We ran DFT-HSE06 on a regular O atom (as a self-trapping site) near the interface of amorphous HfO2 on amorphous SiO2 (4.6 Å from interface 2 in a-HfO2, coordinated by 2 Hf) (remark: one site in one model; shallow levels aren't counted; the defect moves or rebonds away from this site; a charge that is stable in HSE06 wasn't tried in r2SCAN) and found that its thermodynamically stable charge state with E_F at the valence band maximum of amorphous HfO2 is 3 e and its stable charge q with the Fermi energy at the amorphous HfO2 conduction-band edge is 0.00 e. We ran ωB97X-D3(BJ) on gaseous Ru(OH)BrF4 (remark: spin-contaminated) and found that its dipole moment is 3.58 D. We ran DD-RSH-CAM on Pt on Zn's site in Zn4SeS3 [P-43m] (an ordered alloy) and found that its minimum Pt–S interatomic distance in charge state -1 is 2.28 Å, its displacement of Pt from the lattice site in charge state -1 is 0.73 Å, its minimum Pt–S interatomic distance in charge state -2 is 2.34 Å and its displacement of Pt from the lattice site in charge state -2 is 0.83 Å. When a Zn atom occupying an Al lattice site (Zn_{Al}) in w-aluminum nitride (charge +1, spin 1, about Cs symmetry, nucleus: Al with 4 N at 1.87 to 1.91 Å, 1.91 Å from the atom with the most spin, mean of 3 alike) is calculated with r2SCAN on HSE06 geometries, the ²⁷Al quadrupolar coupling constant is 4.16 MHz and the spin-up minus spin-down electron count in the atom's Voronoi cell is -0.002 electrons. When an In atom (neighbours O at 2.11, 2.20, 2.38, 2.39, 2.48 and 2.60 Å; H at 1.75 Å; nearest metal In at 3.06 Å; 1.75 Å from the defect) at interstitial H (charge -1; as H on metal; nearest metals In at 1.7 Å, Ga at 2.6 Å, In at 2.8 Å, In at 3.0 Å and In at 3.4 Å) in amorphous InGaO_x (In/Ga = 2/1) is calculated with HSE06 ΔSCF on r2SCAN geometries (remark: not checked against measurements; a learned potential made the glass; usually not the lowest form at this charge; includes a lasting rearrangement of the glass; without the cell's charged background, about 0.2 eV higher per unit of positive charge), the E_B(In 3d) − ⟨E_B(In 3d, defect-free film)⟩ is 0.02 eV. We ran DFT-r2SCAN on an extra Ag atom in amorphous In2O3 (charge +1, mean over cells) (remark: not checked against measurements; a learned potential made the glass; a lower path may be missing) and found that its migration energy barrier to a distance of 10 Å, referenced to the lowest site is 1.76 eV. When a Ga–vacancy defect pair (Ga_{Al}–V_{Al}) in theta-aluminium oxide (charge -2, spin 1/2, on the Al site with 4 O at a mean 1.77 Å and the Al site with 4 O at a mean 1.77 Å, about C1 symmetry, nucleus: O with 2 Al at 1.89 to 1.90 Å, with the most spin) is calculated with DFT-HSE06, the ¹⁷O isotropic hyperfine coupling constant is -47.8 MHz, the A_dip(¹⁷O) (A∥ = A_iso + 2A_dip) is -133 MHz, the ¹⁷O nuclear quadrupole coupling e²Qq/h is -15.5 MHz, the EFG asymmetry (V_xx − V_yy)/V_zz is 0.24, the spin-up minus spin-down electron count in the atom's Voronoi cell is 0.901 electrons and the s-projected spin magnetization within the atom's PAW sphere is 0.013 electrons. We ran rev-vdW-DF2 on the reaction HCl* → Cl* + H* on Si-terminated IrSi(011) (axes b < a < c) precovered with 8.9 Cl per nm² (1.57 nm² of surface per periodic cell) (remark: not checked against measurements) and found that its reaction energy relative to isolated adsorbed species, without coadsorbate interactions is -0.76 eV. We ran r2SCAN+rVV10//rev-vdW-DF2 on the HCOOH* → HCO* + OH* elementary step on ruthenium (10-15) with 1.2 1,3-cyclohexadiene molecules per square nanometre (1.69 nm² cell, chd: 1,3-cyclohexadiene) (remark: the same calculation in rev-vdW-DF2 missed its lab check on clean surfaces' barriers) and found that its barrier height from the adsorbed reactant to the transition state is 0.47 eV and its reverse barrier height, E_b,rev, from products at infinite separation on the surface is 1.44 eV. We ran DFT-r2SCAN on a Zn atom (bonded to 4 O; 3.06 Å from the defect) at interstitial H (charge -1; as a hydroxyl; nearest metals Zn at 2.7 Å, In at 2.7 Å, Zn at 2.8 Å, Zn at 3.1 Å and Zn at 3.1 Å) in amorphous InZnO_x (In/Zn = 1/2) (remark: such values missed their lab check; a learned potential made the glass; it may ionize in a larger cell; metals trap two of the electrons, and in HSE06 such forms are almost never as stable as charge +1; includes a lasting rearrangement of the glass) and found that its ⁶⁷Zn C_Q is 20.5 MHz and its electric-field-gradient (EFG) asymmetry η is 0.42. When one W atom adsorbed on two Pd monolayers grown pseudomorphically on Mo(110) is calculated with r2SCAN+rVV10 (remark: this method missed its lab check on metal adatoms; a lower site may have been missed; the added element's arrangement is assumed; one such structure, met by chance), the ΔE_ads relative to the free atom, after incorporation into or rearrangement of the surface is -7.163 eV. When F-43m SiGe with [S_Si] = 1.5×10²¹ cm⁻³ (6.25% of Si sites) (chemically ordered alloy, ordered neutral dopants, lattice constants fixed at pristine r2SCAN values, dopant site symmetry -43m, SOC neglected) is calculated with LAK on r2SCAN geometries (remark: not checked against measurements), the calculated forbidden energy gap of the dopant-free host is 1.112 eV. When the Ru monomer at an A step (square microfacet) on Pd(111) is calculated with transition-state theory on RPBE with PBEsol's prefactor (remark: the same calculation in r2SCAN+rVV10 missed its lab check on barriers; the adatom is metastable, as it's lower once it enters or rearranges the surface; the slab's magnetism may be an artefact), the rate constant k(25 °C) per path for descent of the step by hopping is 26 s⁻¹, the rate constant k(100 °C) per path for descent of the step by hopping is 4100 s⁻¹, the rate constant k(250 °C) per path for descent of the step by hopping is 1.3e+06 s⁻¹ and the rate constant k(400 °C) per path for descent of the step by hopping is 3.3e+07 s⁻¹. We ran LC-ωPBE-D3(BJ)/SMD//B3LYP-D4 on the aqueous cleavage of the Si-N bond of Si(OH)3-N(CH3)SiH3 (a cluster model of SiCN) by F⁻ (3 further explicit waters, etchant at 1 mol/L, associative path) (remark: this method missed its lab check) and found that its ΔG of the reactant complex vs. separated reactants (25 °C) is 21.9 kJ mol⁻¹, its Gibbs free energy of the first transition state (Si-F bond formation) relative to the separated reactants at 25 °C is 57.8 kJ mol⁻¹, its ΔG(INT1, adduct) at 25 °C relative to separated reactants is 42.4 kJ mol⁻¹, its ΔG of TS2 vs. separated reactants (H transfer, 25 °C) is 66.4 kJ mol⁻¹, its Gibbs free energy change from the separated reactants to the second intermediate, an adduct, at 25 °C is 53.9 kJ mol⁻¹ and its free energy of the H-transfer transition state TS3 relative to the isolated reactants at 25 °C is 57.7 kJ mol⁻¹. When the reaction Ni(EtCp)2* → Ni(EtCp)* + (EtCp)* on Al/Ni-terminated NiAl(110) precovered with 11.0 H per nm² (1.64 nm² of surface per periodic cell) is calculated with rev-vdW-DF2 (remark: this method missed its lab check on clean surfaces' barriers), the barrier height from the adsorbed reactant to the transition state is 0.63 eV. We ran DFT-r2SCAN on the V_Zr–He complex in ZrSi2 (zirconium disilicide) [Cmcm] (He coordination: 10 Si, includes vacancy creation, reference states: gaseous He, pure element for removed Zr) (remark: not checked against measurements) and found that its solution energy E_sol excluding zero-point energy is 4.45 eV and its heat of solution with zero-point correction is 4.54 eV. We ran DFT-HSE06 on an O vacancy with one H 2.7 Å away (charge 0; as H on metal; the missing O was bonded to 2 In and 2 Zn; the metals nearest to the vacant site are In at 2.0 Å, Zn at 2.0 Å, In at 2.2 Å, Zn at 2.7 Å and Ga at 3.6 Å) in amorphous multicomponent oxide with In, Ga and Zn cations in a mole ratio of 5:1:6 (remark: not checked against measurements; a learned potential made the glass) and found that its E_q − ½(E_(q−1) + E_(q+1)) (> 0: charge state q never stable) is 0.83 eV. When an O atom (neighbours Ga at 1.91 Å (which has 4 O), Zn at 1.96 Å (4 O), Zn at 1.99 Å (4 O), Ga at 2.06 Å (4 O); 2.86 Å from the defect) at interstitial H (charge -1; as H on metal; nearest metals Ga at 1.6 Å, Zn at 2.1 Å, Ga at 2.3 Å, Ga at 2.9 Å and Ga at 3.1 Å) in amorphous GaZnO_x (Ga/Zn = 2/1) is calculated with DFT-r2SCAN (remark: not checked against measurements; a learned potential made the glass; usually not the lowest form at this charge; includes a lasting rearrangement of the glass; without the cell's charged background, about 0.2 eV higher per unit of positive charge; with the core hole its sign may differ), the O 1s binding energy shift in the initial-state approximation, relative to the O mean in the pristine film is 0.09 eV and the initial-state chemical shift of the O 1s XPS binding energy from the same atom's defect-free value is 0.71 eV. When a-In-Ga-Zn-O (In:Ga:Zn = 2:1:1) containing an H_i defect (charge +1, hydroxyl O bonded to Zn at 2.00 Å and In at 2.26 and 2.40 Å, next O at 2.06 Å from H) is calculated with DFT-r2SCAN (remark: a learned potential made the glass; this method's wavenumbers just missed their lab check), the harmonic O-H stretching frequency is 3415 cm-1, the R_O-H is 0.983 Å and the Bader charge on H is 0.61 e. When the reaction SiHF* → SiH* + F* on Ir(100) is calculated with rev-vdW-DF2 (remark: this method missed its lab check), the barrier height from the adsorbed reactant to the transition state is 1.38 eV. We ran DFT-r2SCAN on interstitial oxygen near the interface between amorphous ZrO2 and the underlying amorphous Al2O3 (distance to interface 2 = 3.2 Å, in a-ZrO2, CN(O) = 2 at q = +2, CN(Zr) = 3 at q = -2) (remark: one site in one model; its depth differs with its charge; the same calculation in HSE06 missed its lab check) and found that its spacing of the (q/q−1) and (q+1/q) charge transition levels, U_eff = ε(q/q−1) − ε(q+1/q), at q = +1 is 0.20 eV. We ran DFT-r2SCAN on an O atom (bonded to 1 In, 1 Ga and 1 Zn; 3.41 Å from the defect) at an O vacancy holding two H (charge +2; as one H on metal and a hydroxyl; the missing O was bonded to 1 In and 2 Ga; nearest metals Ga at 1.9 Å, In at 2.1 Å, Ga at 2.5 Å, In at 3.1 Å and Ga at 3.5 Å) in amorphous multicomponent oxide with In, Ga and Zn cations in a mole ratio of 2:3:1 (remark: such values missed their lab check; a learned potential made the glass) and found that its nuclear quadrupole coupling constant C_Q of ¹⁷O is -5.54 MHz and its electric-field-gradient (EFG) asymmetry η is 0.67. When the reaction MoH2(cyclo[CCHCHCHCH])(Cp)* → MoH2(Cp)* + cyclo[CCHCHCHCH]* on Mo/Si-terminated tetragonal MoSi2(110) is calculated with harmonic transition-state theory on optB88-vdW//rev-vdW-DF2 (remark: the same calculation in rev-vdW-DF2 missed its lab check on barriers), the log10 k_b (s⁻¹ per site, unit coverages) at 300 °C is 4.7. We ran ωB97M-V/SMD//B3LYP-D4 on aqueous cleavage of the Hf-O bond in Hf(OH)3-OZr(OH)3 (cluster model of doped or mixed HfO2) by HF2⁻ (3 additional explicit water molecules, 1 M etchant, pathway in which the metal first binds the incoming group) (remark: this method missed its lab check; the metal has fewer neighbors than in many solids, so may react far more easily than its film; the metal may hold too few waters; ωB97M-V's barriers on metals are below measured ones; forms with a further bridge, which can be much lower, were left out) and found that its lg(k/s⁻¹) per bond from Eyring theory at 25 °C and c(etchant) = 1 mol/L is 3.2.